{"formula": "InTe", "sg": "C2/m", "case": "neutral In vacancy (site 1 of 3), 36-atom cell", "xc": "rVV10", "remark": "doubtful", "total spin magnetic moment of the cell [μB]": 0.492, "maximum local spin moment [μB]": 0.090}
{"formula": "RaO", "sg": "Fm-3m", "case": "La substituting for Ra, 1 in 16", "xc": "DFT (PBEsol)", "remark": "doubtful: the moment doesn't fit the electron count, so bands are partly filled on this k-mesh", "total spin magnetic moment of the cell [μB]": 0.776, "maximum local spin moment [μB]": 0.023}
{"formula": "Sc3P", "sg": "Pnma", "case": "substitutional magnesium impurity at the scandium site (MgSc) (3-fold site), 1/24 substitution", "xc": "r2SCAN meta-GGA", "substitution energy [eV]": 0.7}
{"formula": "Ga5Al2As4Sb3", "sg": "P1", "case": "neutral arsenic vacancy defect (VAs) (site 2 of 4), vs. pure elements, 42 atoms/cell", "xc": "MS-B86bl", "remark": "doubtful: it includes the strain energy of another functional's geometry", "formation energy [eV]": 3.0}